First-principles data

BeCN2 [I-42d], P on N's site by r²SCAN with HSE06 band edges -> charge-state transition level (+4/+2) referenced to the VBM 0.51 eV
orthorhombic Mg2PtO4 [Imma, No. 74] by r²SCAN shifted to the HSE06 gap -> photon energy hν at the 10 per micron onset of direct absorption 4.41 eV
orthorhombic CeIrAl [Pnma, No. 62] by DFT-r2SCAN -> EFG Vzz (Ir) 41.7 ×10²¹ V/m², iridium electric field gradient (EFG) asymmetry parameter 0.03, magnitude of the Ir quadrupole coupling constant 823 MHz, highest ν_NQR(Ir) 411 MHz
orthorhombic Li4Eu3Bi4 [Immm, No. 71] by r²SCAN+rVV10 -> DOS at EF with SOC 0.45 per eV per atom
tetragonal NiIrSn4 [P4/mmm, No. 123], 193Ir Mössbauer spectroscopy by DFT-r2SCAN -> Mössbauer quadrupole splitting of iridium 0.73 mm/s, EFG Vzz (Ir) 4.72 ×10²¹ V/m², iridium electric field gradient (EFG) asymmetry parameter 0.00
cubic HfV2O7 [Pa-3, No. 205], Al dopant on a Hf site, under the most favorable growth conditions for the defect by r²SCAN with HSE06 band edges (remark: further charges may be stable) -> defect formation enthalpy with the Fermi energy at midgap 1.36 eV
tetragonal LaNiAuGe2 [P4/nmm, No. 129], 197Au Mössbauer spectroscopy by DFT-r2SCAN -> Mössbauer quadrupole splitting of gold -1.12 mm/s, EFG Vzz (Au) -10.5 ×10²¹ V/m², gold electric field gradient (EFG) asymmetry parameter 0.00
trigonal Bi2Mg4O9 [P-3c1, No. 165], Ni dopant on a Mg site, Wyckoff position 4d (1/3, 2/3, 0.02) by r²SCAN with HSE06 band edges -> zero-phonon transition energy for hole capture by the q = +1 defect 1.44 eV